First-principles data

Compound; Symmetry; System; Method; Result
ScGa3Al2N6; P3m1; -; DFT (LDA); "a 3.180 Å; lattice parameter c 15.44 Å"
Mg14ZnAl intermetallic; Amm2; -; DFT-PBE; "a 10.11 Å; b-axis length 6.327 Å; lattice parameter c 10.91 Å"
Ga4S3Se; P3m1; Ga-site Ge (site 3 of 4), 1 in 16; PBE+D3(BJ); "a 3.664 Å; lattice parameter c 15.63 Å; mean distance between the dopant and its 4 nearest neighbours 2.457 Å; volume change per atom 0.423 %"
B2 MnV; -; Mn-site Mo, 12.5% Mo; DFT-PBE; "a 2.903 Å; mean distance between the dopant and its 8 nearest neighbours 2.541 Å; volume change per atom 3.277 %"